First-principles data

HSE predicts that the complex formed by a Cd dopant on a Ga site and a P dopant on a N site in hexagonal GaN (q = 0, S = 1/2, approximate Cs symmetry) has a combined contribution of all cadmium atoms to the net spin magnetisation of 0.09 electrons, a combined contribution of all gallium atoms to the net spin magnetisation of 0.02 electrons, a combined contribution of all nitrogen atoms to the net spin magnetisation of 0.39 electrons and a combined contribution of all phosphorus atoms to the net spin magnetisation of 0.50 electrons.
LAK on r2SCAN geometries predicts that Sn-doped InAlP2 (P-4m2, 6.25% of Al sites substituted, 6.8×10²⁰ cm⁻³) (chemically ordered alloy, periodic neutral impurities, r2SCAN lattice of the undoped host, spin-orbit coupling neglected) (remark: not checked against measurements) has a calculated centre of gravity of the majority-spin impurity band in the band gap above the top of the valence band of 2.00 eV, a calculated lower edge of the spin-up (majority) impurity band in the bandgap relative to EV of 1.85 eV, a calculated height of the majority-spin in-gap dopant band top above the VB edge of 2.09 eV, a degree of filling of the spin-majority impurity band in the forbidden gap of 100 %, a percentage tin character of the dopant-induced in-gap band in the majority spin channel of 30 % and a percentage of the dopant-induced majority-spin band in the gap residing on the atoms next to tin of 47 %.
r²SCAN predicts that an O atom (bonded to 3 In and 1 Zn; 3.75 Å from the defect) at interstitial H (charge -1; as a hydroxyl; nearest metals Zn at 2.5 Å, In at 2.6 Å, In at 2.6 Å, Zn at 2.7 Å and In at 2.9 Å) in amorphous InZnO_x (In/Zn = 2/1) (remark: not checked against measurements; a learned potential made the glass; it may ionize in a larger cell; metals trap two of the electrons, and in HSE06 such forms are almost never as stable as charge +1; includes a lasting rearrangement of the glass; without the cell's charged background, about 0.2 eV higher per unit of positive charge; with the core hole its sign may differ) has an O 1s XPS binding energy shift (initial-state approximation) referenced to the mean of all O sites in the defect-free film of 0.57 eV and an initial-state O 1s core-level shift (CLS) from the same atom's binding energy in the pristine structure of 0.20 eV.
PBEsol ΔSCF on r2SCAN+rVV10 geometries predicts that an Al atom (in C2H6AlO; bonded to O and C, and to 2 O of the surface) of the adsorbed product of the step O-AlMe2* + N2O → O-AlMe(OMe)* + N2 (earlier: AlMe3 monomer binds at O-H and loses Me as CH4) on α-cristobalite SiO2(101) with 4.9 single silanols per nm² (coverage 0.61 per nm²) (remark: its lab check passed, but had no case like this; its calibration, in a metal, may not carry over; the product may have lower forms) has a BE(Al 2p3/2) relative to E_vac of the surface prior to adsorption (single-line experimental calibration) of 79.41 eV.
HSE06 (relaxed in HSE06) predicts that fluorine substituting for oxygen in amorphous InGaZnO4 with a low density of 4.75 g/cm³ (where the host O atom was bonded to Ga at 1.84 and 2.02 Å, to In at 2.25 Å and to Zn at 2.35 Å) (remark: a learned potential made the glass; not checked against measurements; one site in one model) has a Fermi level, counted upwards from the conduction band minimum, at which the ion takes two electrons and parts into a neutral O vacancy and a distant ion (charge +1) of 0.43 eV.
DD-r2SCAN gives the complex formed by a F dopant on an O site and a Sr dopant on a Hf site in ferroelectric orthorhombic HfO2 (minimum-energy configuration at every charge state) (remark: not checked against measurements) an E(-/3-) - E_VBM of 6.22 eV, a pressure coefficient of the (-1/-3) charge transition level with respect to the valence band edge of 10 meV/GPa and a pressure derivative of the (-1/-3) level depth below the conduction-band minimum of 1 meV/GPa.
r2SCAN+rVV10 gives the reaction HF(g) → F(surface) + 1/2 H2(g) on initially bare ZrN(100), after adsorbing 9.5 F per nm² (0.84 nm² cell) (remark: not checked against measurements; a rebuilt layer, which a real surface needn't reach; its electronic state is in doubt) a ΔEr averaged over coverage from 0 to this value of -2.14 eV.
r2SCAN+rVV10 predicts that isolated Pd(ads) at step B (triangular microfacet) of Au(111) has a first-neighbour Au distance at the step foot of 2.59 angstrom, a net Bader charge at the bottom of the step of 0.06 e and an absolute Hirshfeld spin magnetic moment at the base of the step of 0.00 μB.
r²SCAN predicts that the fcc Cu(111)/Cu(111) interface with 12 × 10¹⁴ B atoms/cm² between the two sides (stacking from bottom to top, close-packed rows parallel, leads aligned) (remark: an idealized interface; a lower structure may exist) has a mean Bader partial charge of B in the interlayer of -0.22 e and a min. B-Cu interatomic distance, d_min of 2.05 angstrom.
r²SCAN gives the complex formed by a N dopant on an O site and a N dopant on an O site in hexagonal La2O3 [P-3m1, no. 164] (charge +3, at a 4-fold site of O, C2h symmetry) a d(N–N) at the defect of 1.177 angstrom and a net spin magnetic moment of 1 μB.
optB88-vdW//rev-vdW-DF2 predicts that MoO2F2(ads) → MoOF2(ads) + O(ads) on Mo(110) at a CO precoverage of 10.7 nm⁻² (A = 1.12 nm²) (remark: the same calculation in rev-vdW-DF2 missed its lab check on clean surfaces' barriers; the layer rearranges into a higher form than its reference, and a lower one may exist) has an activation barrier relative to the adsorbed reactant of 1.08 eV.
HSE predicts that Ir on Al's site in InAlP2 [P-4m2] (remark: spin-orbit coupling matters here, and is left out; less sure for a partly filled d or f shell; a charge may not be stable; a lower state may be missing) has an E(2+/+) - E_VBM of 0.16 eV and an E_CBM - E(2+/+) of 2.10 eV.